Calculated properties

Task: estimate the PBEsol result for the band of the Al-N stretch of NH2 bonded to Al (mixed with the motion of the slab's own bonds; the lower in wavenumber of 2 such; 5 modes per cell) at the reacting site before the step N-H* + HfCl4 → N-HfCl3* + HCl on AlN(10-10), with one NH2 on each top Al and one H on each top N (0.9 nm² cell).
Answer: intensity-weighted mean harmonic frequency 692 1/cm

Q: What does RPBE//rev-vdW-DF2 give for the reaction Ru(C2H5)Cp(CO)2* → Ru(C2H5)Cp(CO)* + CO* on Ru(0001) precovered with 10.1 O per nm² (1.59 nm² cell) (remark: any barrier to entering the layer is left out)?
A: The energy of the activated complex relative to the reactant in the gas phase is 1.73 eV.

Q: What does r2SCAN give for a single C atom inserted into amorphous Ti₄₇N₃₃O₂₀ (one amorphous cell, bottleneck saddle of the minimum-barrier percolation path, N 1.38 Å, Ti 1.97 Å, Ti 1.98 Å, Ti 2.02 Å nearby, zero-point energy excluded) (remark: not checked against measurements; an unconverged hop may be higher; for H in metallic glasses such barriers are mostly above the measured ones; a learned potential made the glass)?
A: The activation energy of permeation per atom, from diamond is 3.32 eV.

Task: estimate the r2SCAN result for La substituting for Ca in α-calcium difluoride (total magnetization (μB): 0 for q = +1, 1 for q = 0) (remark: such energies were too low in their lab check).
Answer: vertical electron photoionization energy of the defect in charge state 0 2.26 eV and vertical transition energy for radiative hole capture, initial charge state 0 5.78 eV

Q: What does PBEsol on r²SCAN geometries give for an extra beryllium atom in fluorosilicate glass (SiOF) with F content of 7% (average of the lowest-energy sites of the cells) (remark: not checked against measurements; the glass is a bond-switching model)?
A: The transition level ε(+2/0) measured from the VBM is 2.59 eV.

Q: What does r2SCAN give for In substituting for Hf paired with Lu substituting for Hf in monoclinic hafnium(IV) oxide in P2₁/c (total magnetization (μB): 0 for q = 0, 1 for q = -1) (remark: one charge is never the lowest (negative U))?
A: The offset ΔQ of the potential energy curve minima for charge states 0 and -1 is 6.31 amu^½ Å and the largest shift in atomic position between the relaxed 0 and -1 charge states is 1.02 Å.

Q: What does r²SCAN with HSE06 band edges give for a Cu interstitial defect in silicon carbodiimide nitride in Aea2 (remark: a lower state may be missing; such peaks were too low in GaN)?
A: The vertical emission energy for radiative hole capture by the -1 state is 2.35 eV.

Q: What does RPBE//rev-vdW-DF2 give for the reaction ZrCp2Cl2* → Zr(cyclo[CCHCHCHCH])CpCl2* + H* on Si-terminated ZrSi2(021) (axes c < a < b) (remark: the barrier may be far too high, as the path may not begin at the reactant's lowest pose)?
A: The energy of the activated complex relative to the reactant in the gas phase is 2.01 eV.

Task: estimate the HSE06 on r²SCAN geometries result for an O atom (bonded to 1 Ga and 3 Zn; to 2 Ga and 2 Zn without the defect; 2.49 Å from the defect) at an O vacancy with one H 3.4 Å away (charge -1; as H on metal; the missing O was bonded to 2 Ga and 2 Zn; the metals nearest to the vacant site are Zn at 1.3 Å, Zn at 1.6 Å, Ga at 2.3 Å, In at 2.8 Å and Ga at 3.2 Å) in InGaZnO₄ quenched into the amorphous state at 3 K ps⁻¹ (remark: such values missed their lab check; a learned potential made the glass; it may ionize in a larger cell; metals trap two of the electrons, and in HSE06 such forms are almost never as stable as charge +1).
Answer: ¹⁷O quadrupole coupling constant (C_Q) 3.51 MHz

Q: What does r²SCAN+rVV10 give for the band of the O-H stretch of hydrogen-bonded OH bonded to two Al (2 modes per cell) at the reacting site before the step O-H* + (O)2MoF4* → (O)3MoF3* + HF (earlier: MoF6 binds at O-H and loses F as HF, then the grafted group loses F as HF to another O-H) on hydroxylated α-Al₂O₃(0001) surface with 15.3 bridging OH groups per nm² (simulation cell of 1.4 nm²) (remark: such values missed their lab check in r2SCAN+rVV10; rough for a hydrogen-bonded group)?
A: The ν_anh (Morse estimate) is 3441 1/cm.

Task: estimate the rev-vdW-DF2 result for dissociation of adsorbed CO₂ into CO* and O* on Al-terminated NiAl(100).
Answer: r(O···C) of the scissile bond in the transition structure 2.17 Å, imaginary frequency of the transition state (magnitude, rigid slab) 168 1/cm, Q_ads^TS (Bader, net) -2.52 e and ZPE correction to the forward barrier -0.07 eV

Q: What does LAK on r²SCAN geometries give for an O atom (bonded to 1 Ga and 3 Zn; 3.43 Å from the defect) at interstitial H (charge -1; as a hydroxyl; nearest metals Zn at 2.2 Å, Zn at 2.4 Å, Zn at 2.4 Å, Zn at 2.4 Å and Zn at 2.8 Å) in a-GaZnO (Ga:Zn = 1:5) (remark: such values missed their lab check; a learned potential made the glass; it may ionize in a larger cell; metals trap two of the electrons, and in HSE06 such forms are almost never as stable as charge +1; includes a lasting rearrangement of the glass)?
A: The ¹⁷O quadrupole coupling constant (C_Q) is -2.60 MHz.

Q: What does rev-vdW-DF2 give for an antiparallel bilayer of CdI2-type ZnBr2 on ZrS2 midway between AbC AcB and AbC BaC stacking (sites lettered from the bottom, anions in capitals, strained to a common lattice) (remark: not checked against measurements)?
A: The electrostatic potential difference (vacuum above minus vacuum below) is 103.2 mV.

Task: estimate the HSE06 on r²SCAN geometries result for an O atom (bonded to 3 Ga; 2.84 Å from the defect) at an O vacancy with one H 2.0 Å away (charge -1; as H on metal; the missing O was bonded to 3 Ga; the metals nearest to the vacant site are Ga at 1.2 Å, Ga at 1.5 Å, Ga at 2.9 Å, Ga at 3.3 Å and Ga at 3.5 Å) in a-GaZnO (Ga:Zn = 5:1) (remark: such values missed their lab check; a learned potential made the glass; metals trap two of the electrons; includes a lasting rearrangement of the glass).
Answer: ¹⁷O quadrupole coupling constant (C_Q) 5.96 MHz

Q: What does HSE06 ΔSCF on r²SCAN+rVV10 geometries give for a surface O atom (bonded to 4 Mg, and to Zr of the adsorbate; 0.4 Å above the adsorbate-free surface's top heavy atom) beside intact adsorbed Zr(NMe2)4 on clean MgO(100) (surface concentration Γ = 0.71 nm⁻²) (remark: its lab check passed, but had no case like this)?
A: The E_B(O 1s) (adsorbate-free surface E_vac = 0, calibrated to one experimental line) is 533.90 eV and the E_B(O 1s) − E_B(substrate O 1s) is 0.21 eV.

Q: What does r2SCAN give for an O-vacancy–2H complex near the interface of an orthorhombic Hf₀.₅Zr₀.₅O₂(100) layer on amorphous Al₂O₃ (depth in a-Al₂O₃ = 0.7 Å, relative to interface 1) (remark: one site in one model; a lower structure may be missing; not checked against measurements)?
A: The binding energy (positive if bound) relative to 2 separate atoms of interstitial H 5.4 Å into the amorphous Al2O3 (Fermi level at mid-gap of orthorhombic Hf0.5Zr0.5O2) is -0.36 eV.